Computed values

formula  symmetry  system  experiment  method  CBM depth below vacuum [eV]
SrTiO3  Imma  (101) surface, ending in O over Ti2O2, from the bulk band edges  SrTiO3 (perovskite, Pm-3m): electron affinity = 4.1 eV  r²SCAN  4.28
Mg5Se4S(010) surface  Immm, no. 71  Mg5Se4S-terminated, with Mg5Se4S beneath, from the bulk band edges  -  HSE06  2.76
MgZnSe2(11-20) surface  P3m1, no. 156  MgZnSe2-terminated, with MgZnSe2 beneath, from the bulk band edges  -  HSE06  3.71
GaAl3N4(010) surface  Pm, no. 6  Al2N2-terminated, with GaAlN2 beneath, from the bulk band edges  -  r²SCAN  1.97
BABF (BaAl(BO3)F2)  P-62c, no. 190  (10-12)-oriented surface, terminated by F (out of OF), with O (out of OF) and F beneath, from the bulk band edges  -  r²SCAN  0.71
ThTe2I2(11-2) surface  C2/m, no. 12  TeI-terminated, with Th beneath, from the bulk band edges  -  r2SCAN+rVV10  4.49
LaPtO3(100) surface  Pbcm, no. 57  LaO2-terminated, with O beneath, from the bulk band edges  -  r²SCAN  4.63
MnFeSi2O6(010) surface  C2/c, no. 15  terminated by half a plane of Fe, with 2 O beneath, from the bulk band edges  -  r2SCAN+U  2.83
chalcopyrite BeSiAs2(101) surface  -  terminated by half a plane of As, with Be beneath, from the bulk band edges  -  HSE06  3.42
CsSbO2(010) surface  C2/c, no. 15  Cs-terminated, with Sb beneath, from the bulk band edges  -  HSE06  0.64
Li2Ag4P6O18·2H2O(101) surface  P-1, no. 2  H-terminated, with half a plane of O, Li, AgH, O and O beneath, from the bulk band edges  -  HSE06  2.11
Ba2AlSbO6  Fm-3m  (100) surface, ending in AlSbO4 over Ba2O2, from the bulk band edges  -  HSE06  4.05
germanium monoxide (GeO)  Pca21, no. 29  (120)-oriented surface, Ge-terminated, with O beneath, from the bulk band edges  -  r2SCAN+rVV10  2.89
alpha-ferrous sulfate(110) surface  -  terminated by half a plane of Fe, with O beneath, from the bulk band edges  -  r2SCAN+U  2.66
gallium dibromide (GaBr2)  Pnna, no. 52  (001)-oriented surface, terminated by 2 Br, with GaBr2 beneath, from the bulk band edges  -  r2SCAN+rVV10  3.76
TaVO5(11-2) surface  P21/c, no. 14  terminated by 2 O, with half a plane of O and 2 V beneath, from the bulk band edges  -  HSE06  6.63